compound & space group & case & method & result \\
\hline
calcium lanthanum bismuth oxide (CaLaBi$_{2}$O$_{6}$) & Fm-3m, cubic & - & GGA-PBE & lowest optical phonon at the zone centre (negative if imaginary) -266.1 cm⁻¹ \\
Li2CdSiSe4 & I-4 & - & GGA-PBE & lowest optical phonon at the zone centre (negative if imaginary) 56.73 cm⁻¹; mean electronic relative permittivity 5.452 \\
O3-type sodium chromium disulfide & - & - & GGA-PBEsol & lowest optical phonon at the zone centre (negative if imaginary) 142.3 cm⁻¹ \\
Sn3CGe2 & P3m1 & - & GGA-PBE & lowest optical phonon at the zone centre (negative if imaginary) 40.73 cm⁻¹ \\
tin lead telluride (SnPbTe$_{2}$) & R-3m, rhombohedral & - & GGA-PBE & lowest optical phonon at the zone centre (negative if imaginary) -34.51 cm⁻¹ \\
Ti-Ga compound Ti$_{2}$Ga & P6$_{3}$/mmc, hexagonal & - & PET-OMat-S (machine-learned potential) & lowest optical phonon at the zone centre (negative if imaginary) 96.91 cm⁻¹ \\
CaMg$_{2}$PBi & P3m1, trigonal & biaxially strained by +3.6% in the (11-20) plane, cell otherwise fixed & MACE-MPA-0+D3(BJ) (machine-learned potential) & lowest optical phonon at the zone centre (negative if imaginary) 93.10 cm⁻¹ \\
Ga$_{3}$PAs$_{2}$ & I-4m2, tetragonal & - & r²SCAN & lowest optical phonon at the zone centre (negative if imaginary) 79.63 cm⁻¹; mean electronic relative permittivity 10.72; long-wavelength refractive index (mean over directions) 3.275 \\
ordered Cd$_{0.5}$Hg$_{0.5}$Te & P3m1, trigonal & - & Stillinger-Weber (force field) & lowest optical phonon at the zone centre (negative if imaginary) 45.40 cm⁻¹ \\
ordered PdSe$_{0.5}$Te$_{0.5}$ & P-6m2, hexagonal & (0001)-plane biaxial strain: +1% & GGA-PBE & lowest optical phonon at the zone centre (negative if imaginary) 67.78 cm⁻¹ \\
InAlS3 & R32 & - & MACE-MPA-0 (machine-learned potential) & lowest optical phonon at the zone centre (negative if imaginary) 79.90 cm⁻¹ \\
HfZr3O8 & Pmm2 & +2% biaxial strain in the (010) plane & GGA-PBE & lowest optical phonon at the zone centre (negative if imaginary) -75.17 cm⁻¹ \\